Computed values

Within HSE06 on r2SCAN geometries, an O atom (bonded to 2 Ga and 1 Zn; 3.81 Å from the defect) at an O vacancy (charge +2; the missing O was bonded to 1 In, 1 Ga and 1 Zn; nearest metals In at 2.5 Å, Zn at 2.7 Å, Ga at 2.8 Å, Zn at 3.0 Å and In at 3.1 Å) in InGaZnO4 (amorphous, low density, 5.24 g/cm³) (remark: such values missed their lab check; a learned potential made the glass) is found to have a NQCC C_Q for ¹⁷O of 5.01 MHz.